Al2AsSb [P-4m2], germanium substitutional on arsenic (Ge_As), 1 in every 8 substituted / vdW-DF-cx (remark: doubtful: it includes the strain energy of another functional's geometry) / substitution energy: 1.43 eV
Si5C3 [Cm], (010) surface, 8.0 Å film / GGA-PBEsol (remark: doubtful: the cells may differ in a second way, such as a distortion that only some of them made, so their differences needn't come from the stated change) / slab thickness between the outermost nuclei: 8.104 Å / shortest interatomic contact: 1.317 Å
BiSb5Te9 [Cm], free-standing 2D crystal, 1-layer-thick film / PBE+D3(BJ) / ionization potential (IP): 4.97 eV
intermetallic AgAl [P3m1], lead substitutional on silver (Pb_Ag) (site 1 of 4), 1 in every 16 substituted / r²SCAN / mean density of states in a window of roughly ±0.4 eV centred on EF: 0.330 states/eV per atom
hafnium titanium tin sulfide (HfTiSn2S8) [C2/m] / LDA / ΔE_mix vs. Imma TiSnS4 and Imma HfSnS4: 2.431 meV per atom
SnSSe [P3m1], neutral Se vacancy (site 2 of 2), 24-atom cell / PBE+D3(BJ) / mean outward relaxation of the nearest neighbours around the defect: 0.000 Å / greatest distance moved by any host atom: 0.625 Å
manganese nickel fluoride (MnNiF4) [Cmmm], neutral fluorine vacancy (V_F) (next to 1 Mn and 2 Ni), 24-atom simulation cell, with respect to the elemental phases / revPBE (remark: doubtful: it includes the strain energy of another functional's geometry) / ΔEf: 4.30 eV
SSe5SnTaZr, free-standing 2D crystal / GGA-PBE / mean density of states in a window of roughly ±0.4 eV centred on EF: 0.285 states/eV per atom / mixing energy relative to isostructural ZrTaSnS6 and ZrTaSnSe6 sheets: 1.004 meV per atom
Sr2PbO4-type Cd2O4Sn, (0 1 0) surface, 5.0 Å thin film / SevenNet-l3i5 (machine-learned potential) / γ_surf: 0.76 J m-2
GeNiPtSi [Pmm2] / GGA-PBE (remark: doubtful: it includes the strain energy of another functional's geometry) / formation energy from the elements: -0.33 eV/atom
intermetallic Mg6LuSc [P-6m2], neutral magnesium vacancy (V_Mg) (site 1 of 2), 24-site supercell / GGA-PBEsol / mean density of states in a window of roughly ±0.4 eV centred on EF: 0.812 states/eV per atom
intermetallic Cu2Al3 [C2/m], (0 1 0) surface, 17.5 Å thin film / PBE+D3(BJ) / E_vac − EF: 4.15 eV
CGe5Si5Sn [Pm], neutral germanium interstitial (Ge_i), 24-site supercell / GGA-PBE / mean density of states in a window of roughly ±0.4 eV centred on EF: 0.122 states/eV per atom
wollastonite (CaO3Si) [P-1], boron substitutional on silicon (B_Si) (site 2 of 3), 1 in every 6 substituted / HSE06@PBE / theoretical largest spacing between adjacent energy levels near the Fermi level: 4.449 eV / theoretical HOMO-LUMO gap: 2.213 eV / net μ_spin per cell: 1 μ_B / highest spin moment of any atom: 0.303 μ_B
lithium lanthanum vanadium oxide (LiLaVO4) [P4/nmm] / PET-OMat-S (machine-learned potential) / V/N: 12.2 Å3/atom
tantalum ruthenium nitride (TaRuN) [P4/nmm], (1 0 0) surface, 6.0 Å thin film / GGA-PBE / nearest-neighbor distance averaged over all atoms: 2.113 Å / slab thickness between the outermost nuclei: 4.687 Å / shortest interatomic contact: 2.020 Å